Simulation summary

crystal & case & method & remark & result \\
\hline
interstitial O in amorphous InGaZnO4 of low density (5.53 g/cm³) & at a site where it rests at charge 0 as a peroxide ion, with O bonded to In at 2.29 Å, In at 2.29 Å, and O bonded to In at 2.12 Å, In at 2.22 Å, In at 2.31 Å & r2SCAN & a learned potential made the glass; not checked against measurements, and a related check on crystals missed; a single hole may be bound too weakly; one site in one model; a lower form exists & (1-/2-) thermodynamic transition level below the conduction band edge 1.06 eV; (1-/2-) thermodynamic transition level above the valence band edge 0.18 eV \\
amorphous Al2O3 slab carrying 7.2 F atoms per nm² of surface & etch step *AlF2 + *O + HF(g) + H2O(g) → *AlF2-F + *O-H + H2O(g), where F is shared with Al (HF splitting its H-F bond over AlF2 and O, with H2O as the proton's relay), at a site with one Al that starts bonded to F at 1.65, F at 1.72, O at 1.79 and O at 1.82 Å, 1.11 nm² cell & HSE06-D3(BJ)//r²SCAN+rVV10 & not checked against measurements; a higher saddle may lie on the way; one patch of a glass that a learned potential made; one site of one small amorphous model; other bonds change too; the barrier may be largely the molecule's release from another site; the molecule first splits at other atoms; the saddle covers only a later part of the step; the surface is metastable, as it has a lower form & energy barrier from the adsorbed reactants to the transition state 0.71 eV; barrier height relative to the separated reactants -1.44 eV \\